Calculated properties

* SiO₂/Si(001) (model 2), O vacancy with added H (charge -1; 1.1 Å into the Si from the interface; nearest its centre are H at 1.5 Å, Si at 1.6 Å and Si at 1.7 Å) in a stack: PBEsol on HSE06 geometries (remark: atoms' shifts narrowly missed their lab check; one small model of the interface; the passivant doesn't stay bonded at the defect) change in initial-state Si 2p binding energy caused by the defect at one atom 1.6 Å from its centre -1.02 eV, change in initial-state Si 2p binding energy caused by the defect at one atom 1.7 Å from its centre -0.82 eV, change in initial-state O 1s binding energy caused by the defect at one atom 2.3 Å from its centre -0.18 eV, change in initial-state Si 2p binding energy caused by the defect at one atom 2.5 Å from its centre -0.82 eV, change in initial-state Si 2p binding energy caused by the defect at one atom 2.8 Å from its centre -0.22 eV, change in initial-state O 1s binding energy caused by the defect at one atom 3.0 Å from its centre -0.57 eV
* an isolated pair of neutral La and Ta atoms, lowest electronic state found, head-on collision, by centre-of-mass energy: scalar-relativistic Hartree-Fock (remark: not checked against measurements; lacks spin-orbit coupling, which matters here) apsis of the collision at 3 eV 2.048 Å, apsis of the collision at 10 eV 1.807 Å, apsis of the collision at 30 eV 1.559 Å, apsis of the collision at 100 eV 1.272 Å, apsis of the collision at 300 eV 1.013 Å
* the reaction SiI2N(CH3)2* → SiIN(CH3)2* + I* on Si-terminated NbSi2(10-12): r2SCAN+rVV10//rev-vdW-DF2 (remark: not checked against measurements) ΔrE for separately adsorbed species -0.86 eV
* Si0.5Ge0.5(100)-(2×1), with one H on each dimer atom, etch step (*Ge)(*GeH)(*Si)SiH + H2O2(g) → (*Ge)(*Si)SiH(OH) + *GeH(OH) (H2O2 breaking the Si-Ge dimer bond), at a site where one Si atom starts bonded to H at 1.49, Si at 2.36, Ge at 2.40, Ge at 2.45 Å, 1.22 nm² cell: r2SCAN+rVV10 (remark: one random arrangement of the alloy) zero-point correction to the adsorption energy before reaction 0.03 eV, ΔZPE of reaction (separated reactants → product) 0.06 eV
* supported Rh4 cluster on the bare (101̄0) facet of ZnO in the wurtzite (B4) structure, lowest form found, unreacted with the surface: HSE06+D3(BJ)//r2SCAN+rVV10 (remark: the same calculation in r2SCAN+rVV10 missed its lab check; rests on an intact structure that is metastable against reacting with the surface; its magnetic state differs between methods) reaction energy for dissociation into adsorbed fragments of 2 and 2 atoms 1.79 eV
* alpha-Al2O3 in R-3c, 300 K, relaxation-time approximation: HSE06 (partly with r2SCAN force constants) + Boltzmann transport (3- and 4-phonon and isotope scattering) ν at 10% cumulative κL 1.6 THz, ν at 50% cumulative κL 5.1 THz, ν at 90% cumulative κL 13 THz
* gas-phase dissociation SnHMe3⁺ → SnHMe2⁺ + CH3: ωB97M-V//ωB97X-D3(BJ) (remark: not checked against measurements) dissociation energy at 0 K 0.75 eV
* loss of one H atom from adsorbed CH₃O to the Ir(211) surface, leaving HCHO* and H*: harmonic transition-state theory on r2SCAN+rVV10//rev-vdW-DF2 (remark: the same calculation in rev-vdW-DF2 missed its lab check on barriers) decadic logarithm of the forward rate coefficient in s⁻¹ at 200 °C 9.7, decadic logarithm of the forward rate coefficient in s⁻¹ at 300 °C 10.3, decadic logarithm of the forward rate coefficient in s⁻¹ at 400 °C 10.6, log10 of the reverse rate constant in s⁻¹ at 300 °C, per site at unit coverages 4.4
* reactant complex (RC) for the ligand-exchange reaction RhCl(CO)₂ + Zn(C₂H₅)₂ → Rh(C₂H₅)(CO)₂ + Zn(C₂H₅)Cl in the gas phase, singlet: ωB97X-D3(BJ) separation of the zinc and chlorine atoms between which the reaction forms a bond 2.59 Å, Mayer bond order of the Zn–Cl bond formed in the reaction 0.26
* a-SiO₂ with an OH site density of 4.1 sites/nm², reaction O-H* + RuO4 → O-RuO3(OH)* at a full inhibitor layer of methanesulfonic acid (bound by MeSO3H + OH* → CH3SO3* + H2O; 3.4 per nm²), less one molecule per cell,, 1.45 nm² cell: rev-vdW-DF2//r2SCAN+rVV10 (remark: not checked against measurements; one patch of a glass that a learned potential made; the slab has a lower form) transition-state energy relative to the separated reactants 0.96 eV, transition-state energy relative to the adsorbed state 1.44 eV, ΔETS = ETS(with inhibitor) − ETS(without inhibitor), best site on each surface 0.25 eV, reaction energy from the separated reactants to the adsorbed products 0.75 eV
* SrPdCd2 in Cmcm, r2SCAN structure, axes a < c < b: DFT-r2SCAN average carrier speed at the Fermi level 6.67 ×10⁵ m/s
* rutile VO₂: RPBE//rev-vdW-DF2 (remark: not checked against measurements; has imaginary modes; open d shells are described poorly without a U) enthalpy of formation at 298 K from solid V and O₂ gas at 1 bar (harmonic approximation) -2.151 eV atom⁻¹
* a-Al₂O₃/a-InGaZnO₄ stack, model's 21 Al atoms bonded to four O in the amorphous Al2O3 in a stack: PBEsol on HSE06 geometries (remark: atoms' shifts narrowly missed their lab check; one small model of the interface; the frozen core made Al's shifts 12% off in test molecules) mean Al 2p chemical shift (initial state) from the average binding energy in the bulk-like region of the amorphous Al₂O₃ -0.04 eV, lower end of the range of initial-state Al 2p binding energy shifts from the average line inside the amorphous Al₂O₃ -0.64 eV, highest initial-state Al 2p binding energy shift with respect to the average inside the a-Al₂O₃ 0.72 eV
* gaseous CrO2F⁻, triplet, anion of: fluorodioxochromium: B2GP-PLYP-D3(BJ)//ωB97X-D3(BJ) (remark: the singlet is spin-contaminated, so the true gap may differ much) singlet–triplet electronic energy gap (ES − ET) 0.29 eV
* bare TiN(100), RuO4 adsorbed on a full inhibitor layer of butylamine (bound by BuNH2 → C4H10N* + ½ H2; 5.6 per nm²), less one molecule per cell,, 1.78 nm² cell, gas at 10 Pa: transition-state theory on optB88-vdW//r2SCAN+rVV10 (remark: not checked against measurements; the adsorbed precursor has a lower state, perhaps behind a barrier; with estimated vibrations) log10 of the equilibrium fractional coverage of the molecular (non-dissociated) precursor state at 250 °C, ignoring its reactions 0.0
* freestanding HfO₂ membrane with (111) faces and 5 cation layers, derived from the centrosymmetric Pbcn polymorph, indexed on a 4.9 × 5.7 × 5.2 Å cell, at +3% biaxial strain, bare: r2SCAN+rVV10 (remark: not checked against measurements) cation interlayer distance d_1,2, counted from the surface and averaged over the two sides of the slab 2.954 Å, cation interlayer distance d_2,3, counted from the surface and averaged over the two sides of the slab 2.959 Å